Simulation summary

Task: estimate the PBE0-D3(BJ) result for gaseous Fe(dmae)3 (dmae: 2-dimethylaminoethoxo).
Answer: dipole moment μ 0.96 D, highest occupied molecular orbital eigenvalue, ε_HOMO -6.04 eV, calculated E_gap (HOMO-LUMO) 4.71 eV, ZPE correction to the electronic energy 1141.1 kJ mol⁻¹, standard entropy S° at 298 K 677 J/(mol K) and harmonic IR peak position of the most intense band 1157 1/cm

Task: estimate the B2GP-PLYP-D3(BJ)//ωB97X-D3(BJ) result for the gas-phase dissociative electron attachment e⁻ + tfac → CH3C(O)CHCCF3⁻ + O (parent molecule: the neutral radical of the trifluoroacetylacetonato ligand) (remark: not checked against measurements).
Answer: 0 K thermochemical limit for the reaction 2.67 eV

Q: What does DD-RSH-CAM give for the point defect Ir_Si in zincblende GeSi (space group F-43m)?
A: The highest stable charge state is 1 e and the lowest stable defect charge state is -1 e.

Q: What does HSE06 on r2SCAN geometries give for an In atom (bonded to 5 O at 2.04 to 2.23 Å) in InGaZnO4 (amorphous, low density, 5.53 g/cm³) (undefected host, quenched structure no. 8) (remark: such values missed their lab check, which had only other elements; a learned potential made the glass; the sign means little, as η is near 1)?
A: The ¹¹⁵In quadrupolar coupling constant C_Q is 262 MHz.

Q: What does PBEsol ΔSCF on r2SCAN+rVV10 geometries give for an O atom (in ClMoO2; bonded to Mo) of the adsorbed product of the step MoO2Cl2 → MoO2Cl* + Cl* on pristine Pd(111) (coverage 0.95 × 10¹⁴ cm⁻²) (remark: not checked against measurements; the product may have lower forms)?
A: The O 1s core-electron binding energy shift (ΔCEBE) relative to O bound to Mo in an isolated MoO2Cl2 molecule once the adsorbate-free substrate's work function is added is -3.41 eV.

Task: estimate the RPBE + defect scattering theory result for Al on Si's site in WSi2 (space group I4/mmm) (remark: not checked against measurements; only the initial slope, as a whole at.% may add far less; may not be converged with the cell's size).
Answer: direction-averaged residual resistivity per atomic percent in the dilute limit 6.86 μΩ cm per at.%

Task: estimate the r2SCAN ΔSCF on r2SCAN+rVV10 geometries result for an O atom (in CO; bonded to C) of reacted tricarbonyl(1,3-cyclohexadiene)ruthenium (split into C8H8O2Ru (on Cu) and CO (on Cu)) on bare Cu(111) (coverage 1.14 per nm²) (remark: not checked against measurements; other products may be lower).
Answer: core-level O 1s binding-energy shift (relative to O bonded to C in gaseous Ru(chd)(CO)3, after adding the adsorbate-free surface's work function) -2.93 eV, initial-state part of the O 1s shift (relative to O bonded to C in gaseous Ru(chd)(CO)3, after adding the adsorbate-free surface's work function) 0.34 eV and final-state (screening) part of the O 1s shift (relative to O bonded to C in gaseous Ru(chd)(CO)3, after adding the adsorbate-free surface's work function) -3.27 eV

Task: estimate the transition-state theory on optB88-vdW//r2SCAN+rVV10 result for the reaction Mo(CO)6 → Mo(CO)5* + CO at a full inhibitor layer of 1,2,4-triazole (bound by triazole + OH* → C2H2N3* + H2O; 2.7 per nm²) on non-crystalline Al2O3 with 7.2 surface OH groups per square nanometer (A = 1.11 nm², P = 10 Pa) (remark: not checked against measurements; one patch of a glass that a learned potential made; the slab has a lower form; with estimated vibrations).
Answer: log10 of net reaction events per site per second at 150 °C, disregarding competing reactions -7.4, log10 of net reaction events per site per second at 250 °C, disregarding competing reactions -6.1 and log10 of net reaction events per site per second at 350 °C, disregarding competing reactions -5.2